{"compound": "tetragonal FeTe", "space_group": "P4/nmm", "system": "sheet, 3 layers", "method": "rev-vdW-DF2", "nearest-neighbor distance averaged over all atoms [angstrom]": 2.560, "vertical height h between the lowest and highest atoms [angstrom]": 16.76, "average interlayer spacing [angstrom]": 6.540}
{"compound": "Nb (110)", "system": "slab thickness = 7.0 Å", "method": "GGA-PBE", "nearest-neighbor distance averaged over all atoms [angstrom]": 2.813, "separation of the film's two opposite outermost atomic planes [angstrom]": 4.551, "minimum nearest-neighbour distance [angstrom]": 2.813}